Computed values

UMnO4 (Imma) by PBE0 => theoretical E_LUMO − E_HOMO 1.777 eV, max. atomic spin moment ms 4.451 Bohr magnetons
YFBr2 (P63/mmc), free-standing 2D crystal, 2 layers by rSCAN => conduction band minimum below the vacuum level 3.47 eV
ZrAuCu (P-6m2), Li_Cu center, 1 in 12 by DFT (PBEsol) => ΔE_sub 0.15 eV
Hg2SnGeAs3P (P1) by DFT (r2SCAN) => volume per atom 26.2 Å^3/atom
Hg2ZnTe3 (Cc), (010) face, 13.5 Å film by DFT (PBEsol) => γ_surf 0.24 J/m^2
WTiO4 (P21212), (100) face, 11.6 Å film by DFT (LDA) (remark: doubtful: it includes the strain energy of another functional's geometry) => γ_surf 1.66 J/m^2
Ni2Cu (I41/amd) by DFT (PBEsol) => density of states within about 0.4 eV of the Fermi energy 1.382 states/eV per atom, spin polarisation near the Fermi level -43.12 %, max. atomic spin moment ms 0.473 Bohr magnetons
CrNi2 (I4/mmm), V_Cr[0] center, 27-atom cell by HSE12 => density of states within about 0.4 eV of the Fermi energy 0.602 states/eV per atom